First-principles data

harmonic transition-state theory on rev-vdW-DF2 gives the CH3C(CH)CC(CH2)CH3 + O → CH3C(CH)CC(CH)CH3 + OH reaction with all species adsorbed on Ru(10-11) (remark: this method missed its lab check on barriers) a log10 of the forward rate constant in s⁻¹ at 200 °C, per site at unit coverages of -0.9, a log10 of the forward rate constant in s⁻¹ at 300 °C, per site at unit coverages of 1.6, a log10 of the forward rate constant in s⁻¹ at 400 °C, per site at unit coverages of 3.4 and a base-10 logarithm of the per-site reverse rate constant in s⁻¹ at 300 °C and unit coverages of 2.7.
harmonic transition-state theory on r2SCAN+rVV10//rev-vdW-DF2 predicts that CH2N* → HCN* + H* on Mo(321) (remark: the same calculation in rev-vdW-DF2 missed its lab check on barriers) has a log10 k_f(200 °C) in s⁻¹ of 7.2, a log10 k_f(300 °C) in s⁻¹ of 8.3, a log10 k_f(400 °C) in s⁻¹ of 9.1 and a base-10 logarithm of the per-site reverse rate constant in s⁻¹ at 300 °C and unit coverages of 2.9.